DFT results

Calculations on a free-standing (011) film of 8 cation layers cut from polar orthorhombic (Pca21) Hf0.5Zr0.5O2 (polar axis c, Hf and Zr in alternate planes, 1×2 cell, with 1 × (F⁻ added on the positive face and O replaced by F on the negative face) per 75 Å² cell) with r²SCAN+rVV10 (remark: not checked against measurements; includes the effect of the field from its faces' net charge) yield an excess energy normalised to surface area, averaged over both sides, taking the crystal and free HF and H$_2$O at 0 K as zero of 1.548 J/m2 and an E$_{form}$ referenced to monoclinic P21/c bulk and free molecular HF and H$_2$O at 0 K of 491.3 meV per cation.

With r²SCAN on r²SCAN+rVV10 geometries, we obtain for a free-standing (001) film of 6 cation layers cut from polar orthorhombic (Pca21) HfO2 (polar axis c, with 2 × (O replaced by NH) on each face per 26 Å² cell, faces named by its polarization as cut) (remark: not checked against measurements; the film left that phase as it relaxed, and what it became depends on the search) an excess energy normalised to surface area, averaged over both sides, taking the crystal and free NH$_3$ and H$_2$O at 0 K as zero of 2.906 J/m2 and an E$_{form}$ referenced to monoclinic P21/c bulk and free molecular NH$_3$ and H$_2$O at 0 K of 853.7 meV per cation.

With LDA on r²SCAN+rVV10 geometries, we obtain for a free-standing (001) film of 6 cation layers cut from polar orthorhombic (Pca21) ZrO2 (polar axis c, with 1 HF taken up on each face per 27 Å² cell, faces named by its polarization as cut) (remark: not checked against measurements; the film left that phase as it relaxed, and what it became depends on the search) a slab energy in excess of the bulk crystal and free HF at 0 K, divided by the total area of both surfaces of 0.087 J/m2 and a relative energy ΔE taking the bulk m-phase (P21/c) and isolated HF at 0 K as zero of 64.4 meV per cation.

Calculations on a free-standing wurtzite (P6_3mc) ZnO(0001) slab with 4 cation layers (bare, faces named by its polarization as cut) with PBEsol on r²SCAN+rVV10 geometries (remark: not checked against measurements; the film left that phase as it relaxed, and what it became depends on the search) yield a surface excess energy per unit area relative to the parent crystal, averaged over both sides of 1.137 J/m2, an energy referenced to the bulk hexagonal wurtzite (P63mc) crystal of 320.7 meV per cation and a vacuum-level shift on going from the negatively to the positively polarised face of 0.00 eV.

Calculations on a free-standing wurtzite (P6_3mc) AlN(0001) slab with 6 cation layers (bare) with LDA on r²SCAN+rVV10 geometries (remark: not checked against measurements; unsure, as the film's gap is nearly or fully closed in r2SCAN+rVV10; includes the effect of the field from its faces' net charge; it may have no barrier to the lower form; only metastable) yield a surface excess energy per unit area relative to the parent crystal, averaged over both sides of 3.711 J/m2 and an energy referenced to the bulk hexagonal wurtzite (P63mc) crystal of 643.2 meV per cation.